According to DFT (r2SCAN), hexagonal FeInO$_{3}$ has a bulk modulus of 187 GPa.